With DFT-PBEsol, we obtain for Al4P2AsSb in Pmm2 (-1.5% uniaxial strain along [001]) a lowest optical-branch frequency at the BZ center (negative for an imaginary mode) of 67.91 cm⁻¹.
Calculations on monoclinic FeNiCl4 (iron nickel chloride) in C2/m with vdW-DF-cx yield a calculated band gap of 0.00 eV.